{"formula": "amorphous InGaZnO_x (In/Ga/Zn molar ratio 2/1/3)", "case": "In atom (bonded to 5 O and 1 H; to 6 O without the defect; 1.98 Å from the defect) at an O vacancy holding one H (charge +1; as H on metal; the missing O was bonded to 3 In and 1 Zn; nearest metals In at 2.0 Å, In at 2.1 Å, Zn at 2.5 Å, In at 2.6 Å and Zn at 3.2 Å)", "xc": "r²SCAN", "remark": "not checked against measurements; a learned potential made the glass; without the cell's charged background, about 0.2 eV higher per unit of positive charge; with the core hole its sign may differ", "In 1s binding energy shift in the initial-state approximation, relative to the In mean in the pristine film [eV]": 0.36, "In 1s binding energy shift without final-state effects, relative to the same atom in the absence of the defect [eV]": 0.23}
{"formula": "amorphous In₂O₃ (a-In₂O₃)", "case": "In atom (bonded to 6 O; 3.48 Å from the defect) at an O vacancy (charge +2; the missing O was bonded to 4 In; nearest metals In at 2.5 Å, In at 2.5 Å, In at 2.5 Å, In at 2.7 Å and In at 3.5 Å)", "xc": "r²SCAN", "remark": "not checked against measurements; a learned potential made the glass; without the cell's charged background, about 0.2 eV higher per unit of positive charge; with the core hole its sign may differ", "In 1s binding energy shift in the initial-state approximation, relative to the In mean in the pristine film [eV]": 0.12, "In 1s binding energy shift without final-state effects, relative to the same atom in the absence of the defect [eV]": 0.09}
{"formula": "amorphous In-Ga-Zn oxide (In:Ga:Zn = 2:1:2)", "case": "In atom (bonded to 5 O; to 6 O without the defect; 3.08 Å from the defect) at interstitial H (charge -1; as H on metal; nearest metals Zn at 1.6 Å, Ga at 1.8 Å, In at 2.8 Å, In at 3.1 Å and In at 3.3 Å)", "xc": "r²SCAN", "remark": "not checked against measurements; a learned potential made the glass; usually not the lowest form at this charge; without the cell's charged background, about 0.2 eV higher per unit of positive charge; with the core hole its sign may differ", "In 1s binding energy shift in the initial-state approximation, relative to the In mean in the pristine film [eV]": -0.23, "In 1s binding energy shift without final-state effects, relative to the same atom in the absence of the defect [eV]": 0.04}
{"formula": "amorphous InGaZnO_x (In/Ga/Zn molar ratio 3/1/1)", "case": "In atom (bonded to 4 O; 3.09 Å from the defect) at interstitial H (charge -1; as a hydroxyl; nearest metals Ga at 2.5 Å, In at 2.7 Å, Ga at 2.7 Å, In at 2.9 Å and Ga at 3.1 Å)", "xc": "r²SCAN", "remark": "not checked against measurements; a learned potential made the glass; it may ionize in a larger cell; metals trap two of the electrons, and in HSE06 such forms are almost never as stable as charge +1; includes a lasting rearrangement of the glass; without the cell's charged background, about 0.2 eV higher per unit of positive charge; with the core hole its sign may differ", "In 1s binding energy shift in the initial-state approximation, relative to the In mean in the pristine film [eV]": -0.14, "In 1s binding energy shift without final-state effects, relative to the same atom in the absence of the defect [eV]": 0.03}